Calculations on MgSn5Te6 in C2/m with r2SCAN yield a theoretical smallest direct gap of 0.524 eV.